Formula & Space group & Case & Theory & Result \\
\hline
GeSi3 & Cmcm & +4.5% uniaxial strain along [001], other dimensions held & DFT (PBEsol) & elastic strain energy 21.13 meV/atom; σ (uniaxial, tension positive) 6.988 GPa \\
ReSr$_{3}$H$_{7}$ & P6$_{3}$/mmc, hexagonal & uniaxially strained by -1.5% along [0001] & DFT (PBEsol) & elastic strain energy 1.224 meV/atom; σ (uniaxial, tension positive) -1.458 GPa \\
Ga4Al4NP7 & Cm & +1.2% shear strain between [001] and [010] & DFT-LDA & elastic strain energy 0.473 meV/atom; shearing stress 0.679 GPa \\
Ni$_{3}$CoGe$_{2}$Si$_{2}$ & Pm, monoclinic & ε$_{biax}$ = -1.2% in the (001) plane & DFT (PBEsol) & elastic strain energy 3.306 meV/atom; average in-plane stress (σ$_{xx}$ + σ$_{yy}$)/2 (tensile > 0) -3.576 GPa \\